Simulation summary

Formula, Space group, Case, Method, Remark, Result
VSi2, P6222, "C40-type, [10-10] tensile loading, transverse and shear stresses relaxed", DFT (r2SCAN), -, volume change (at 15% tensile strain) 10.3 %; volume change (at 17.5% tensile strain) 11.9 %; volume change (at 20% tensile strain) 13.4 %
α-Al2O3, R-3c, "nearest-neighbor Ga_Al–Cu_i pair, charge 0, spin 1/2, about C3 symmetry, nucleus: Al with 6 O at 1.87 to 1.95 Å and 1 Cu at 2.28 Å, 4.37 Å from the atom with the most spin", DD-PBE0 on HSE06 geometries, this charge is never the stable one, quadrupole coupling eQVzz/h of ²⁷Al -2.79 MHz; net spin on the atom (in its Voronoi cell) 0.002 electrons
gaseous InH3(PH3), -, name: trihydrido(phosphine)indium, G0W0@ωB97X-D3(BJ)//ωB97X-D3(BJ), not checked against measurements, "binding energy of occupied level 2 (counted from the highest, with levels of like energy grouped) 11.1 eV; binding energy of occupied level 3 (counted from the highest, with levels of like energy grouped) 14.5 eV; binding energy of occupied level 4 (counted from the highest, with levels of like energy grouped) 15.1 eV; binding energy of occupied level 5 (counted from the highest, with levels of like energy grouped) 22.2 eV; binding energy of occupied level 6 (counted from the highest, with levels of like energy grouped) 23.5 eV; binding energy of occupied level 7 (counted from the highest, with levels of like energy grouped) 23.8 eV"
amorphous HfO2 with 6.7 OH per nm², -, "N atom (bonded to 2 C and Zr, and to Hf of the surface) of intact adsorbed ZrCp(NMe2)3, coverage 0.84 per nm²", PBEsol ΔSCF on r2SCAN+rVV10 geometries, "not checked against measurements; one small patch, and a learned potential made the glass; a bond of the surface opens", "core-level N 1s binding-energy shift (relative to N bonded to 2 C and Zr in gaseous ZrCp(NMe2)3, a mean over 3 such atoms) -0.30 eV"
Ga-Zn-O in the amorphous phase (Ga:Zn at. ratio 1:5), -, "O atom (neighbours Ga at 1.88 Å (which has 4 O), Zn at 1.94 Å (4 O), Zn at 2.05 Å (4 O), Zn at 2.27 Å (4 O); 2.79 Å from the defect) at an O vacancy (charge +2; the missing O was bonded to 4 Zn; nearest metals Zn at 2.1 Å, Zn at 2.6 Å, Zn at 2.7 Å, Zn at 2.8 Å and Zn at 3.4 Å), broadening of 1 eV, energy axis shifted so the ZnO peak matches experiment", r2SCAN with half a core hole, not checked against measurements; a learned potential made the glass, peak cross-section of the O K-edge absorption (1st of 4 peaks) 0.97 Mb; peak cross-section of the O K-edge absorption (2nd of 4 peaks) 0.94 Mb; peak cross-section of the O K-edge absorption (3rd of 4 peaks) 0.75 Mb; peak cross-section of the O K-edge absorption (4th of 4 peaks) 0.44 Mb
bare W(110), -, "surface W atom (bonded to 10 W, and to C and Co of the adsorbate; level with the adsorbate-free surface's top heavy atom) beside the adsorbed product of the step CCTBA → CO* + C11H10Co2O5* (CCTBA dissociates at its Co-C bond), coverage 0.88 per nm²", PBEsol ΔSCF on r2SCAN+rVV10 geometries, "its lab check passed, but had no case like this; the product may have lower forms", "core-level W 4f7/2 binding energy (from the Fermi level, calibrated to one measured line) 31.18 eV; core-level W 4f7/2 binding-energy shift (relative to the substrate's own line) -0.21 eV"
a bilayer of ZrSSe (S-Zr-Se from the bottom) in AbC AbC stacking, -, "sites lettered from the bottom, anions in capitals", HSE06-D3(BJ) on r2SCAN+rVV10 geometries, not checked against measurements, electrostatic potential step (vacuum above minus below) -96.1 mV
"the aqueous cleavage of the Si-H bond of Si(OH)-H on an edge of a ten-atom cage cut from silicon and capped with H, as on a (100) face (a cluster model of silicon) by acid hydrolysis with H3O⁺", -, "3 further explicit waters, etchant at 1 mol/L, direct path with no adduct", LC-ωPBE-D3(BJ)/SMD//B3LYP-D4, "this method missed its lab check; probably too high, as the hydronium must stay beside the bond", "Gibbs energy barrier at 25 °C (largest rise from the reactants or any minimum reached first) 115.4 kJ/mol; log10 of the Eyring rate per bond in s⁻¹ (25 °C, 1 mol/L of etchant) -7.4"
Ga-Zn-O in the amorphous phase (Ga:Zn at. ratio 1:1), -, "Ga atom (bonded to 5 O at 1.83 to 2.12 Å), quenched sample no. 3, free of defects", DFT (r2SCAN), such values missed their lab check; a learned potential made the glass, quadrupole coupling C_Q of ⁷¹Ga 14.2 MHz; field-gradient asymmetry η 0.42
"orthorhombic MgZnO2 (Pmc2₁) doped with Si at 3.12% of the Mg sites, i.e. 6.6×10²⁰ Si per cm³", -, "long-range-ordered alloy, regularly spaced neutral dopants, constrained to the pristine r2SCAN cell, no SO coupling", LAK on r2SCAN geometries, not checked against measurements; the Fermi level is uncertain, Fermi level above the conduction band edge 1.086 eV
monoclinic ZrO2, P21/c, "nearest-neighbor F_O–Ga_Zr pair, charge 0, on the O site with 3 Zr at 2.05 to 2.16 Å, atom: F with 2 Zr at 2.19 to 2.26 Å, 1 Ga at 2.32 Å and 5 O at 2.59 to 2.80 Å, part of the defect", HSE06 ΔSCF on r2SCAN geometries, "such values missed their lab check, which had only other elements", core-level F 1s binding-energy shift (relative to F on O's site at charge +1) -1.02 eV
the aqueous oxidation of the In-Sb bond of InCl2(H2O)-SbH2 (a cluster model of InSb) by Br2, -, "3 further explicit waters, etchant at 1 mol/L, multistep oxidation", PBE0-D3(BJ)/SMD//B3LYP-D4, "this method missed its lab check; no saddle was found, so a constrained structure stands in for it; in ωB97M-V/SMD it lies below a neighboring minimum, so is no barrier from that side; includes the metal's uptake of water; the metal may hold too few waters", "Gibbs energy of the first transition state relative to the separated reactants (Sb-Br forms and Br-Br breaks, 25 °C) 14.5 kJ/mol"
a-In–Ga–Zn–O with cation ratio In:Ga:Zn = 10:1:1, -, "In atom (bonded to 5 O; 3.17 Å from the defect) at an O vacancy (charge +2; the missing O was bonded to 2 In and 1 Zn; nearest metals Zn at 1.9 Å, In at 2.2 Å, In at 2.3 Å, In at 3.2 Å and In at 3.5 Å)", DFT (r2SCAN), "such values missed their lab check, which had only other elements; a learned potential made the glass", quadrupole coupling C_Q of ¹¹⁵In 182 MHz; field-gradient asymmetry η 0.07
WCl5 + Al(C2H5)3 → W(C2H5)Cl4 + Al(C2H5)2Cl (gas-phase ligand exchange), -, -, r2SCAN-D4//ωB97X-D3(BJ), not checked against measurements; strong spin-orbit coupling is left out, reaction enthalpy at 298 K -94.3 kJ/mol
the reaction HCOOH* → HCOO* + H* on Ir(211) precovered with 1.6 hfac per nm², -, "1.82 nm² cell, hfac: hexafluoroacetylacetonate", optB88-vdW//rev-vdW-DF2, not checked against measurements, reaction energy (each species adsorbed separately) -0.82 eV
wurtzite-structure AlN with 6.25% cation-site occupancy by hafnium and 2.08% charge-compensating metal-site vacancies, -, "+1% biaxially strained (0001) film, disorder represented by a single Al44Hf3N48 SQS, concerted polarization flip through the flat-layered hexagonal structure", DFT (r2SCAN), the same calculation in r2SCAN+rVV10 missed its lab check; real films switch at far lower fields, intrinsic coercive field from the path's steepest slope (forward) 26.3 MV/cm; intrinsic coercive field from the path's steepest slope (backward) 26.3 MV/cm
reaction Cu(hfac)(vtms)* → Cu(vtms)* + hfac* on Al-terminated θ-CuAl2(001) precovered with 1.6 CH3CH(CH2)CH3 per nm², -, "1.83 nm² cell, hfac: hexafluoroacetylacetonate, vtms: vinyltrimethylsilane, SiC5H12", harmonic transition-state theory on optB88-vdW//rev-vdW-DF2, "the same calculation in rev-vdW-DF2 missed its lab check on clean surfaces' barriers; the layer has a lower arrangement that the search missed; may be too fast, as any rise to the separated fragments isn't counted", "log10 of the forward rate constant in s⁻¹ (200 °C) 10.7; log10 of the forward rate constant in s⁻¹ (300 °C) 11.1; log10 of the forward rate constant in s⁻¹ (400 °C) 11.3; log10 of the reaction probability per collision from the gas (300 °C, if the layer doesn't block it) 0.0"
gas-phase ion-pair formation e⁻ + SnMe2(OMe)2 → SnMe2(OMe)⁺ + OCH3⁻ + e⁻, -, -, CCSD(T)//ωB97X-D3(BJ), not checked against measurements, thermochemical threshold energy at 0 K 8.58 eV
4H-SiC, P63mc, "nearest-neighbor Mg_Si–C_i pair, 4H polytype, charge +1, spin 1/2, on the quasi-cubic site of Si, about Cs symmetry, nucleus: C with 4 Si at 1.88 to 1.89 Å, 4.14 Å from the atom with the most spin", r2SCAN on HSE06 geometries, -, net spin on the atom (in its Voronoi cell) 0.032 electrons
Ti, P63/mmc, "free-standing 1.11 nm thick (10-11) film, 10-atomic-layer slab, Ti-terminated on both sides with an unrelaxed first interlayer spacing of 0.37 Å", RPBE on rescaled r2SCAN geometries, this method missed its lab check on elements' work functions, work function 3.91 eV
hexagonal BN, -, "nearest-neighbor Al_B–Be_B pair, at the measured lattice, charge 0, spin 1/2, about C1 symmetry, nucleus: N with 3 B at 1.43 to 1.47 Å, 2.4 Å from the atom with the most spin", r2SCAN on HSE06 geometries, -, quadrupole coupling eQVzz/h of ¹⁴N 0.58 MHz; net spin on the atom (in its Voronoi cell) 0.046 electrons
As vacancy near the interface of pseudomorphic Al0.25Ga0.75As on GaAs(001), -, "0.7 Å into the GaAs from interface 1, site bonded to 4 Ga", hybrid DFT (HSE06), one site in one model; one charge is only metastable; this method missed its lab check, transition level above valence band of Al0.25Ga0.75As (+2/+1) -0.10 eV; transition level below conduction band of Al0.25Ga0.75As (+2/+1) 1.67 eV
"hydroxylated α-cristobalite SiO2(101) (single silanols, 4.9 OH/nm²)", -, "reaction O-Ta(NMe2)4* + H2O2 → O-Ta(NMe2)3(OOH)* + HNMe2 (co-reactant's ligand exchange; following O-H* + Ta(NMe2)5 → O-Ta(NMe2)4* + HNMe2; the grafted Ta is bonded to one O of the surface), in-plane supercell area of 1.63 nm²", transition-state theory on RPBE//r2SCAN+rVV10, r2SCAN+rVV10 missed its lab check on barriers; a lower path may exist, "log10 of the rate of crossing the barrier in s⁻¹ (from the gas at 1 Torr, per free site, 100 °C) -3.0; log10 of the rate of crossing the barrier in s⁻¹ (from the gas at 1 Torr, per free site, 200 °C) -2.1; log10 of the rate of crossing the barrier in s⁻¹ (from the gas at 1 Torr, per free site, 300 °C) -1.5; log10 of the rate of crossing the barrier in s⁻¹ (from the gas at 1 Torr, per free site, 400 °C) -1.0; log10 of the rate constant of crossing the barrier in s⁻¹ (from the adsorbed state, 100 °C) 6.8"
GaP (F-43m) at 6.25% Te occupancy of the P site (1.5×10²¹ Te atoms per cm³), -, "periodic dopants in the neutral charge state, lattice vectors of the r2SCAN-relaxed undoped host, spin-orbit effects omitted", LAK on r2SCAN geometries, the same calculation in HSE06 missed its lab check, computed change in the band gap on doping (between the host-like band edges) -0.097 eV
Ga2O3 in the amorphous state, -, "Ga atom (neighbours O at 1.89, 1.92, 1.93 and 2.17 Å; H at 1.59 Å; nearest metal Ga at 2.93 Å; 1.59 Å from the defect) at an O vacancy holding one H (charge -1; as H on metal; the missing O was bonded to 3 Ga; nearest metals Ga at 1.4 Å, Ga at 1.5 Å, Ga at 2.6 Å, Ga at 2.8 Å and Ga at 3.4 Å)", DFT (r2SCAN), such values missed their lab check; a learned potential made the glass; the structure isn't a minimum in HSE06; metals trap two of the electrons, quadrupole coupling C_Q of ⁷¹Ga 39.2 MHz; field-gradient asymmetry η 0.79
gas-phase oxidative addition of H2S to Ni(CO)3 to form NiH(SH)(CO)3, -, -, ωB97X-D3(BJ), -, "activation entropy at 298 K and 1 bar (from separated reactants, singlet path) -135.3 J/(mol K); zero-point contribution to the activation enthalpy (from separated reactants, singlet path) 3.0 kJ/mol"
gaseous SnCl2(OH), -, name: dichloro(hydroxo)tin, binary-encounter-Bethe (BEB) theory on G0W0 levels//ωB97X-D3(BJ), not checked against measurements, "electron-impact ionization rate coefficient (Maxwellian electrons, kT = 2 eV) 2.6e-16 m³/s; electron-impact ionization rate coefficient (Maxwellian electrons, kT = 3 eV) 2.4e-15 m³/s; electron-impact ionization rate coefficient (Maxwellian electrons, kT = 5 eV) 1.7e-14 m³/s; electron-impact ionization rate coefficient (Maxwellian electrons, kT = 10 eV) 8.8e-14 m³/s"
a-In–Ga–Zn–O with cation ratio In:Ga:Zn = 2:1:1, -, "In atom (neighbours O at 2.11, 2.11, 2.11, 2.16 and 2.17 Å; nearest metal In at 3.06 Å; 4.85 Å from the defect) at an O vacancy with one H 2.0 Å away (charge 0; as H on metal; the missing O was bonded to 2 In and 2 Zn; the metals nearest to the vacant site are In at 2.1 Å, In at 2.2 Å, Zn at 2.2 Å, Zn at 2.4 Å and Zn at 3.4 Å)", DFT (r2SCAN), a learned potential made the glass; it may ionize in a larger cell; this form is never the stable one in HSE06, net s spin on the atom (in its PAW sphere) 0.004 electrons; net p spin on the atom (in its PAW sphere) 0.001 electrons; net d spin on the atom (in its PAW sphere) 0.000 electrons
the gas-phase dissociation MnCp(CO)2(PF3)⁺ → Mn(CO)2(PF3) + Cp⁺, -, -, ωB97M-V//ωB97X-D3(BJ), not checked against measurements; the double hybrid and the other functionals disagree, dissociation energy at 0 K 5.68 eV
As2Se3 in the amorphous state, -, "one CH4 molecule, one amorphous cell, at the diffusion path's bottleneck, nearest atom 1.76 Å from its center in the gas-free matrix, minimum penetrant–matrix distance H–As 2.49 Å", rev-vdW-DF2 on r2SCAN+rVV10 geometries, "not checked against measurements; a learned potential made the glass; one of the path's saddles is unconfirmed, so the barrier may be too low; a lower path may be missing", "barrier to permeation (highest point of the easiest path through the glass, relative to the free gas) 0.89 eV; barrier to diffusion (highest point of the easiest path through the glass, relative to the lowest site) 0.91 eV"
HfAl2O5 in the amorphous state, -, "one Kr atom, most stable site in a single supercell, center 0.84 Å from the nearest unperturbed host atom, shortest guest–host distance d(Kr–O) = 2.70 Å", r2SCAN on r2SCAN+rVV10 geometries, not checked against measurements; a learned potential made the glass; bonds of the glass change, "solution energy (from the free gas, negative if bound) 1.85 eV"
In-Zn-O in the amorphous phase (In:Zn at. ratio 2:1), -, "O atom (bonded to 4 In and 1 Zn; 3.18 Å from the defect) at an O vacancy with one H 2.8 Å away (charge -1; as H on metal; the missing O was bonded to 3 In; the metals nearest to the vacant site are In at 1.4 Å, Zn at 2.0 Å, Zn at 2.4 Å, In at 2.5 Å and Zn at 3.2 Å)", HSE06 on r2SCAN geometries, "such values missed their lab check; a learned potential made the glass; the structure isn't a minimum in HSE06; it may ionize in a larger cell; metals trap two of the electrons, and in HSE06 such forms are almost never as stable as charge +1", quadrupole coupling C_Q of ¹⁷O -1.69 MHz